First-principles data

harmonic transition-state theory on optB88-vdW//rev-vdW-DF2 predicts that the reaction MoO2(CH3)I* → MoO2I* + CH3* on Mo(321) (remark: the same calculation in rev-vdW-DF2 missed its lab check on barriers; only an estimate, as no saddle converged) has a log₁₀ of the forward rate constant kf (s⁻¹) at 200 °C of 7.1, a log₁₀ of the forward rate constant kf (s⁻¹) at 300 °C of 8.3, a log₁₀ of the forward rate constant kf (s⁻¹) at 400 °C of 9.1 and a log10 of the reverse rate constant in s⁻¹ at 300 °C, per site at unit coverages of 5.4.

harmonic transition-state theory on rev-vdW-DF2 predicts that the reaction Al(CH3)3Cl* + TiCpCl2* → Ti(CH3)CpCl2* + Al(CH3)2Cl* on Al-terminated Al3Ti(110) (remark: this method missed its lab check on barriers; only an estimate, as no saddle converged) has a log10 of the forward rate constant in site⁻¹ s⁻¹ at 200 °C and unit coverages of -2.1, a log10 of the forward rate constant in site⁻¹ s⁻¹ at 300 °C and unit coverages of 0.8 and a log10 of the forward rate constant in site⁻¹ s⁻¹ at 400 °C and unit coverages of 2.8.

harmonic transition-state theory on r2SCAN+rVV10//rev-vdW-DF2 predicts that the reaction CH3CH* + O* → CH3C* + OH* on Ru(10-11) (remark: the same calculation in rev-vdW-DF2 missed its lab check on barriers) has a log10 of the forward rate constant in site⁻¹ s⁻¹ at 200 °C and unit coverages of 3.5, a log10 of the forward rate constant in site⁻¹ s⁻¹ at 300 °C and unit coverages of 5.4, a log10 of the forward rate constant in site⁻¹ s⁻¹ at 400 °C and unit coverages of 6.6 and a log10 of the reverse rate constant in s⁻¹ at 300 °C, per site at unit coverages of 1.4.

harmonic transition-state theory on optB88-vdW//rev-vdW-DF2 predicts that the reaction CCHCHCHCCHCHC* → CCHCHCHC* + CHCHC* on Rh(111) (remark: the same calculation in rev-vdW-DF2 missed its lab check on barriers) has a log₁₀ of the forward rate constant kf (s⁻¹) at 200 °C of 0.7, a log₁₀ of the forward rate constant kf (s⁻¹) at 300 °C of 3.0, a log₁₀ of the forward rate constant kf (s⁻¹) at 400 °C of 4.7 and a log10 of the reverse rate constant in s⁻¹ at 300 °C, per site at unit coverages of 3.4.

harmonic transition-state theory on rev-vdW-DF2 gives the reaction Al(N(CH3)2)2(Me-amd)* → Al(N(CH3)2)(Me-amd)* + N(CH3)2* on Al-terminated θ-CuAl2(001) (Me-amd: N,N'-dimethylacetamidinate) (remark: this method missed its lab check on barriers) a log₁₀ of the forward rate constant kf (s⁻¹) at 200 °C of 2.1, a log₁₀ of the forward rate constant kf (s⁻¹) at 300 °C of 4.2, a log₁₀ of the forward rate constant kf (s⁻¹) at 400 °C of 5.7, a log10 of the reverse rate constant in s⁻¹ at 300 °C, per site at unit coverages of 4.0 and a log10 of the reactive sticking probability at 300 °C of 0.0.

harmonic transition-state theory on r2SCAN+rVV10//rev-vdW-DF2 gives the surface reaction MoOCl₄(ads) + SiI₃(ads) → MoOCl₃(ads) + SiClI₃(ads) on Si-terminated tetragonal MoSi₂(112) (remark: the same calculation in rev-vdW-DF2 missed its lab check on barriers; the surface itself rearranges; a much lower path may exist) a log10 of the forward rate constant in site⁻¹ s⁻¹ at 200 °C and unit coverages of -7.1, a log10 of the forward rate constant in site⁻¹ s⁻¹ at 300 °C and unit coverages of -3.7 and a log10 of the forward rate constant in site⁻¹ s⁻¹ at 400 °C and unit coverages of -1.3.

harmonic transition-state theory on optB88-vdW//rev-vdW-DF2 gives SiF₃* dissociation to SiF₂* and F* on NiSi(010) with mixed Ni/Si termination (indexed with b < a < c) (remark: the same calculation in rev-vdW-DF2 missed its lab check on barriers) a log₁₀ of the forward rate constant kf (s⁻¹) at 200 °C of 8.3, a log₁₀ of the forward rate constant kf (s⁻¹) at 300 °C of 9.1, a log₁₀ of the forward rate constant kf (s⁻¹) at 400 °C of 9.6 and a log10 of the reverse rate constant in s⁻¹ at 300 °C, per site at unit coverages of 6.9.

harmonic transition-state theory on optB88-vdW//rev-vdW-DF2 gives cleavage of iodine from surface-bound SiCl₂I₂, with SiCl₂I and I both staying adsorbed, on tetragonal WSi₂(112) terminated by silicon (remark: the same calculation in rev-vdW-DF2 missed its lab check on barriers; an adsorbate has partly split) a log₁₀ of the forward rate constant kf (s⁻¹) at 200 °C of 11.0, a log₁₀ of the forward rate constant kf (s⁻¹) at 300 °C of 11.1 and a log₁₀ of the forward rate constant kf (s⁻¹) at 400 °C of 11.2.

harmonic transition-state theory on rev-vdW-DF2 predicts that the step in which adsorbed NH₃ and adsorbed I react to give adsorbed NH₂ and adsorbed HI on Al/Sc-terminated Al₃Sc(111) (remark: this method missed its lab check on barriers) has a log10 of the forward rate constant in site⁻¹ s⁻¹ at 200 °C and unit coverages of -3.7, a log10 of the forward rate constant in site⁻¹ s⁻¹ at 300 °C and unit coverages of -1.0, a log10 of the forward rate constant in site⁻¹ s⁻¹ at 400 °C and unit coverages of 0.9 and a log10 of the reverse rate constant in s⁻¹ at 300 °C, per site at unit coverages of 10.4.

harmonic transition-state theory on RPBE//rev-vdW-DF2 gives the surface dissociation step CH₃CCHC(CH₃)O* + * → CH₃CCHCCH₃* + O* on Al/Rh-terminated RhAl(110) a log₁₀ of the forward rate constant kf (s⁻¹) at 200 °C of 5.6, a log₁₀ of the forward rate constant kf (s⁻¹) at 300 °C of 6.8, a log₁₀ of the forward rate constant kf (s⁻¹) at 400 °C of 7.7 and a log10 of the reverse rate constant in s⁻¹ at 300 °C, per site at unit coverages of 3.5.

harmonic transition-state theory on RPBE//rev-vdW-DF2 gives H loss from cyclo[CH₂CH₂CH₂CH₂CHCH]* to the surface, giving cyclo[CH₂CH₂CH₂CHCHCH]* + H*, on N/Ti-terminated TiN(100) (remark: the reactant is unbound in this method, so this means little) a log₁₀ of the forward rate constant kf (s⁻¹) at 200 °C of -2.9, a log₁₀ of the forward rate constant kf (s⁻¹) at 300 °C of -0.3 and a log₁₀ of the forward rate constant kf (s⁻¹) at 400 °C of 1.5.

harmonic transition-state theory on optB88-vdW//rev-vdW-DF2 predicts that SiCl₄_ads → SiCl₃_ads + Cl_ads on silicon-terminated TaSi₂(10-12) (remark: the same calculation in rev-vdW-DF2 missed its lab check on barriers) has a log₁₀ of the forward rate constant kf (s⁻¹) at 200 °C of 6.5, a log₁₀ of the forward rate constant kf (s⁻¹) at 300 °C of 7.5, a log₁₀ of the forward rate constant kf (s⁻¹) at 400 °C of 8.2, a log10 of the reverse rate constant in s⁻¹ at 300 °C, per site at unit coverages of -0.8 and a log10 of the reactive sticking probability at 300 °C of -4.0.

harmonic transition-state theory on RPBE//rev-vdW-DF2 gives the reaction Co(Cp)* + O* → Co(cyclo[CCHCHCHCH])* + OH* on Co(0001) a log10 of the forward rate constant in site⁻¹ s⁻¹ at 200 °C and unit coverages of -3.3, a log10 of the forward rate constant in site⁻¹ s⁻¹ at 300 °C and unit coverages of -0.5, a log10 of the forward rate constant in site⁻¹ s⁻¹ at 400 °C and unit coverages of 1.4 and a log10 of the reverse rate constant in s⁻¹ at 300 °C, per site at unit coverages of 8.9.

harmonic transition-state theory on rev-vdW-DF2 gives cyclo[C(CH₃)CH₂CH₂CH₂CH]* → cyclo[C(CH₃)CH₂CH₂CHCH]* + H* on Si-terminated PtSi(011) (b < a < c) (remark: this method missed its lab check on barriers; the saddle is mainly another motion than the bond's breaking) a log₁₀ of the forward rate constant kf (s⁻¹) at 200 °C of 1.8, a log₁₀ of the forward rate constant kf (s⁻¹) at 300 °C of 4.0, a log₁₀ of the forward rate constant kf (s⁻¹) at 400 °C of 5.4, a log10 of the reverse rate constant in s⁻¹ at 300 °C, per site at unit coverages of 2.5 and a log10 of the reactive sticking probability at 300 °C of -0.1.

harmonic transition-state theory on optB88-vdW//rev-vdW-DF2 gives the reaction HCO* → CH* + O* on Ir(111) precovered with 5.8 CH per nm² (surface cell area 1.03 nm²) (remark: the same calculation in rev-vdW-DF2 missed its lab check on clean surfaces' barriers; the barrier may be too high, as the path starts above the reactants' lowest state) a log₁₀ of the forward rate constant kf (s⁻¹) at 200 °C of -6.9, a log₁₀ of the forward rate constant kf (s⁻¹) at 300 °C of -3.4, a log₁₀ of the forward rate constant kf (s⁻¹) at 400 °C of -0.9 and a log10 of the reverse rate constant in s⁻¹ at 300 °C, per site at unit coverages of -0.4.

harmonic transition-state theory on r2SCAN+rVV10//rev-vdW-DF2 predicts that the reaction Ir(CO)3* + AlH3Cl* → IrH(CO)3* + AlH2Cl* on Al/Ir-terminated IrAl(110) (remark: the same calculation in rev-vdW-DF2 missed its lab check on barriers; a bond is so stretched that an adsorbate may be little more than its pieces) has a log10 of the forward rate constant in site⁻¹ s⁻¹ at 200 °C and unit coverages of 4.6, a log10 of the forward rate constant in site⁻¹ s⁻¹ at 300 °C and unit coverages of 6.1, a log10 of the forward rate constant in site⁻¹ s⁻¹ at 400 °C and unit coverages of 7.1 and a log10 of the reverse rate constant in s⁻¹ at 300 °C, per site at unit coverages of 3.8.

harmonic transition-state theory on RPBE//rev-vdW-DF2 predicts that the surface dissociation step AlF₂I* + * → AlFI* + F* on Al/Co-terminated CoAl(110) (remark: a pose with a barely broken bond is lower) has a log₁₀ of the forward rate constant kf (s⁻¹) at 200 °C of 6.2, a log₁₀ of the forward rate constant kf (s⁻¹) at 300 °C of 7.4 and a log₁₀ of the forward rate constant kf (s⁻¹) at 400 °C of 8.2.

harmonic transition-state theory on r2SCAN+rVV10//rev-vdW-DF2 predicts that the surface dissociation step Al(CH₃)F₂* + * → Al(CH₃)F* + F* on Al/Ni-terminated NiAl(110) (remark: the same calculation in rev-vdW-DF2 missed its lab check on barriers) has a log₁₀ of the forward rate constant kf (s⁻¹) at 200 °C of 4.4, a log₁₀ of the forward rate constant kf (s⁻¹) at 300 °C of 5.9, a log₁₀ of the forward rate constant kf (s⁻¹) at 400 °C of 7.0, a log10 of the reverse rate constant in s⁻¹ at 300 °C, per site at unit coverages of 11.8 and a log10 of the reactive sticking probability at 300 °C of 0.0.

harmonic transition-state theory on optB88-vdW//rev-vdW-DF2 predicts that the dissociation of Mo(HBr)(NH₂)* into Mo(NH₂)* and HBr* on Mo/N-terminated β-Mo₂N(001) (remark: the same calculation in rev-vdW-DF2 missed its lab check on barriers) has a log₁₀ of the forward rate constant kf (s⁻¹) at 200 °C of 7.4, a log₁₀ of the forward rate constant kf (s⁻¹) at 300 °C of 8.3, a log₁₀ of the forward rate constant kf (s⁻¹) at 400 °C of 9.0 and a log10 of the reverse rate constant in s⁻¹ at 300 °C, per site at unit coverages of 9.9.

harmonic transition-state theory on rev-vdW-DF2 predicts that Cl loss from HfCl₂* to give HfCl* and Cl* on the Si-terminated (210) facet of HfSi (axis convention b < c < a) (remark: this method missed its lab check on barriers) has a log₁₀ of the forward rate constant kf (s⁻¹) at 200 °C of -1.1, a log₁₀ of the forward rate constant kf (s⁻¹) at 300 °C of 1.4, a log₁₀ of the forward rate constant kf (s⁻¹) at 400 °C of 3.2 and a log10 of the reverse rate constant in s⁻¹ at 300 °C, per site at unit coverages of 10.2.

harmonic transition-state theory on RPBE//rev-vdW-DF2 predicts that the reaction Mo(cyclo[CCHCHCHCH])(Cp)* → Mo(Cp)* + cyclo[CCHCHCHCH]* on Si-terminated Mo3Si(110) has a log₁₀ of the forward rate constant kf (s⁻¹) at 200 °C of 4.7, a log₁₀ of the forward rate constant kf (s⁻¹) at 300 °C of 6.2, a log₁₀ of the forward rate constant kf (s⁻¹) at 400 °C of 7.2 and a log10 of the reverse rate constant in s⁻¹ at 300 °C, per site at unit coverages of 2.0.

harmonic transition-state theory on RPBE//rev-vdW-DF2 gives the reaction AlH(N(CH3)3)* → Al(N(CH3)3)* + H* on Al-terminated Al3Ta(110) (remark: the saddle has no imaginary mode on a rigid slab) a log₁₀ of the forward rate constant kf (s⁻¹) at 200 °C of 8.4, a log₁₀ of the forward rate constant kf (s⁻¹) at 300 °C of 9.2, a log₁₀ of the forward rate constant kf (s⁻¹) at 400 °C of 9.7 and a log10 of the reverse rate constant in s⁻¹ at 300 °C, per site at unit coverages of 10.5.

harmonic transition-state theory on RPBE//rev-vdW-DF2 predicts that the reaction Ru(Cp)* → Ru(cyclo[CCHCHCHCH])* + H* on Ru/Si-terminated CsCl-type RuSi(110) has a log₁₀ of the forward rate constant kf (s⁻¹) at 200 °C of -4.9, a log₁₀ of the forward rate constant kf (s⁻¹) at 300 °C of -1.9, a log₁₀ of the forward rate constant kf (s⁻¹) at 400 °C of 0.2 and a log10 of the reverse rate constant in s⁻¹ at 300 °C, per site at unit coverages of 6.5.

harmonic transition-state theory on RPBE//rev-vdW-DF2 predicts that the fragmentation of surface-bound SiH₂CH₃ into surface-bound CH₃ and SiH₂ on the Si-terminated (021) plane of C49-type TiSi₂ (a shortest, b longest) has a log₁₀ of the forward rate constant kf (s⁻¹) at 200 °C of -2.4, a log₁₀ of the forward rate constant kf (s⁻¹) at 300 °C of 0.2, a log₁₀ of the forward rate constant kf (s⁻¹) at 400 °C of 2.1 and a log10 of the reverse rate constant in s⁻¹ at 300 °C, per site at unit coverages of 2.2.

harmonic transition-state theory on r2SCAN+rVV10//rev-vdW-DF2 predicts that the surface dissociation step C₂H₅* + * → CH₃CH* + H* on Co/Si-terminated CoSi(100) (remark: the same calculation in rev-vdW-DF2 missed its lab check on barriers; the slab's lower magnetic state isn't used) has a log₁₀ of the forward rate constant kf (s⁻¹) at 200 °C of 8.6, a log₁₀ of the forward rate constant kf (s⁻¹) at 300 °C of 9.3, a log₁₀ of the forward rate constant kf (s⁻¹) at 400 °C of 9.9 and a log10 of the reverse rate constant in s⁻¹ at 300 °C, per site at unit coverages of 11.1.

harmonic transition-state theory on rev-vdW-DF2 predicts that the reaction SiH3N(C(CH3)(NCH3))(CH3)* → Me-amd* + SiH3* on Sc/Si-terminated ScSi(010) (axes c < a < b) (Me-amd: N,N'-dimethylacetamidinate) (remark: this method missed its lab check on barriers; it probably has a faster way to split) has a log₁₀ of the forward rate constant kf (s⁻¹) at 200 °C of 12.3, a log₁₀ of the forward rate constant kf (s⁻¹) at 300 °C of 12.6, a log₁₀ of the forward rate constant kf (s⁻¹) at 400 °C of 12.8 and a log10 of the reactive sticking probability at 300 °C of 0.0.

harmonic transition-state theory on RPBE//rev-vdW-DF2 predicts that AlH(CH₃)₂F* + RuF₄* → Ru(CH₃)F₄* + AlH(CH₃)F* on RuAl(100) (Al termination) (remark: the barrier may be too low, as DFT didn't follow the whole path) has a log10 of the forward rate constant in site⁻¹ s⁻¹ at 200 °C and unit coverages of -3.2, a log10 of the forward rate constant in site⁻¹ s⁻¹ at 300 °C and unit coverages of -0.4, a log10 of the forward rate constant in site⁻¹ s⁻¹ at 400 °C and unit coverages of 1.5 and a log10 of the reverse rate constant in s⁻¹ at 300 °C, per site at unit coverages of -0.1.

harmonic transition-state theory on optB88-vdW//rev-vdW-DF2 predicts that the reaction CCCC* → CCC* + C* on Si-terminated IrSi(011) (axes b < a < c) (remark: the same calculation in rev-vdW-DF2 missed its lab check on barriers; the barrier may be too low, as DFT didn't follow the whole path) has a log₁₀ of the forward rate constant kf (s⁻¹) at 200 °C of -6.4, a log₁₀ of the forward rate constant kf (s⁻¹) at 300 °C of -3.1, a log₁₀ of the forward rate constant kf (s⁻¹) at 400 °C of -0.8 and a log10 of the reverse rate constant in s⁻¹ at 300 °C, per site at unit coverages of 8.1.